Calculated properties

Task: estimate the r2SCAN meta-GGA result for Ba3CaNp2O9 in C2/m.
Answer: sizes of spin moments (with spin-orbit coupling, Np) 1.63 μB

Task: estimate the r2SCAN meta-GGA result for U2N2Se in P-3m1, trigonal.
Answer: sizes of spin moments (with spin-orbit coupling, U) 1.40 μB